First-principles data

| crystal | symmetry | case | functional | result | observed |
|---|---|---|---|---|---|
| Os$_{2}$TiGa | No. 225 | compare: mixture | RPBE | RPBE equilibrium volume 14.70 Å3/atom; energy of formation E$_{f}$ at the RPBE level -0.338 eV atom⁻¹ | - |
| Cu$_{3}$MgBr$_{5}$ | No. 1 | - | r2SCAN+rVV10 | G 10 GPa; E 27 GPa | - |
| BaFe$_{2}$O$_{4}$ | No. 40 | - | r2SCAN+U | maximum local moment m$_{max}$ 3.66 Bohr magnetons; μ_0M_s 0.00 T; magnetic energy difference ΔE = E$_{other}$ − E$_{FM}$ (lowest-energy other order) -321 meV per magnetic atom | BaFe2O4 (Cmc21): ordered moment = 4.58 μB (for Fe) |
| Rb$_{4}$CO$_{2}$(C$_{2}$O$_{4}$)$_{2}$ | No. 10 | gap: HSE06, wavelength: 589, thickness: 500 | r2SCAN with independent particles and HSE06's gap, at 589 nm | refractive index at 589 nm (for photon energies below the direct gap) 1.56; optical birefringence at λ = 589 nm (provided ħω is below the direct bandgap) 0.264 | - |
| Ba$_{2}$LuTaO$_{6}$ | No. 225 | - | r2SCANh | ΔE$_{f}$ -3.50 eV atom⁻¹ | - |
| EuCrO2 | P4/mmm | - | r²SCAN | ΔE$_{f}$ -2.59 eV atom⁻¹ | - |
| CaMgSi | No. 62 | - | r2SCAN+rVV10 | net spin moment 0.00 μB/atom | - |
| Cs$_{2}$HfBr$_{4}$F$_{2}$ | No. 139 | - | r2SCAN+rVV10 | volumetric mass density 4.58 g cm⁻³; decomposition energy (negative if stable) 68 meV atom⁻¹; E$_{coh}$ 4.27 eV atom⁻¹ | - |
| LaCuSn | No. 194 | - | r²SCAN | compression modulus 71 GPa | - |
| CsThI$_{2}$Cl$_{3}$ | No. 74 | - | r²SCAN | theoretical E$_{g}$ 3.56 eV | - |
| Rb$_{3}$(OH)$_{3}$·2H$_{2}$O | No. 6 | - | r2SCAN+rVV10, at 0 K, by one route | P$_{s}$ 29.5 μC cm⁻² | - |
| FeGeP2 | Pna21 | - | r²SCAN | ΔE$_{f}$ -0.06 eV atom⁻¹ | - |